First-principles data

trigonal In$_3$GaN$_4$ [No. 156], (0001) in-plane biaxial strain of +2%, no out-of-plane cell relaxation | CHGNet 0.3.0 (machine-learned potential) | strain energy per atom: 8.870 meV per atom | average in-plane stress (σ$_{xx}$ + σ$_{yy}$)/2 (tensile > 0): 4.516 GPa
Mn6In2CN [P4/mmm], -1.5% biaxial strain in the (001) plane, other dimensions held | GGA-PBEsol (remark: doubtful) | strain energy per atom: 9.999 meV per atom